We ran PET-OMAD-S (machine-learned potential) on AlGa3P3As (R3m, #160) and found that its volume is 20.8 Å³/atom.